Crystal	Case	Method	Remark	⁷¹Ga NMR quadrupolar coupling parameter C_Q [MHz]	Electric-field-gradient (EFG) asymmetry η
amorphous InGaZnO4 of low density (5.53 g/cm³)	Ga atom (bonded to 4 O; 3.87 Å from the defect) at an O vacancy holding one H (charge +1; as H on metal; the missing O was bonded to 3 Ga and 1 Zn; nearest metals Ga at 2.1 Å, Zn at 2.2 Å, Ga at 2.4 Å, Ga at 2.5 Å and Ga at 3.1 Å)	r2SCAN	such values missed their lab check; a learned potential made the glass; the structure isn't a minimum in HSE06	15.7	0.08